{"compound": "TiW", "space_group": "#141", "method": "r²SCAN-L", "mean density of states in a window of roughly ±0.4 eV centred on EF [states/eV per atom]": 1.424}
{"compound": "Ni₂Se₃", "space_group": "#148", "method": "DFT (r2SCAN)", "mean density of states in a window of roughly ±0.2 eV centred on EF [states/eV per atom]": 0.575}